Calculated properties

formula  system  functional  remark  density of electronic states g(E) within roughly 0.2 eV on either side of the Fermi level [states/eV per atom]
L12-ordered CoPd$_3$ (111)  8.9 Å thick film  LDA (VWN)  doubtful  1.749